Computed values

We ran r²SCAN+rVV10 on NaCoNi2O6 (space group C2/m, #12) (remark: doubtful) and found that its direction-averaged hole mass mh (harmonic mean) is 5.687 mₑ.
We ran LDA on zinc metagermanate ilmenite and found that its direction-averaged hole mass mh (harmonic mean) is 2.080 mₑ.
We ran HISS on Cs2Ca2H2ClF3 (space group Fmmm) and found that its direction-averaged hole mass mh (harmonic mean) is 0.992 mₑ, its G_Hill is 23.09 GPa, its modulus of elasticity (Hill average) is 57.10 GPa, its highest zone-center phonon frequency of the computed cell is 1013 cm⁻¹, its ν (Hill average) is 0.236 and its longitudinal sound velocity vl (polycrystalline) is 4.400 km s⁻¹.
We ran rev-vdW-DF2 on AlInGa4Te3S3 (space group Cm, #8) (remark: doubtful) and found that its direction-averaged hole mass mh (harmonic mean) is 0.330 mₑ.
We ran r²SCAN on Sr3SeTe2 (space group Immm, #71) and found that its direction-averaged hole mass mh (harmonic mean) is 0.420 mₑ.
When Ba3PbO4 (space group Amm2) is calculated with r²SCAN+D3(BJ), the direction-averaged hole mass mh (harmonic mean) is 0.437 mₑ.
When Sn4GeS4Se6 (space group Cm) is calculated with r²SCAN+D3(BJ), the direction-averaged hole mass mh (harmonic mean) is 0.511 mₑ.
When SrLa2S2F4 (space group I4/mmm, #139) is calculated with r²SCAN, the direction-averaged hole mass mh (harmonic mean) is 0.667 mₑ.
When Mg4Zn3CdS8 (space group P1, #1) is calculated with PBEsol, the direction-averaged hole mass mh (harmonic mean) is 0.524 mₑ and the E_mix (ref. MgCdS2 and MgZnS2, both Cm) is 2.101 meV per atom.
We ran LDA on RbLiPbCl6 (space group P312) (remark: doubtful) and found that its direction-averaged hole mass mh (harmonic mean) is 7.583 mₑ.
When a two-dimensional crystal of zirconium disulfide (ZrS2) (space group R-3m, #166) (3L) is calculated with r²SCAN+D3(BJ), the direction-averaged hole mass mh (harmonic mean) is 0.309 mₑ.
When Fe4As4Te3Se (space group P1) is calculated with PBEsol (remark: doubtful), the direction-averaged hole mass mh (harmonic mean) is 1.458 mₑ.